First-principles data

Gd3Y2Pt2Sb (I-42m) | DFT-r2SCAN (remark: the magnetic order is undecided) | net moment 2.84 μB per atom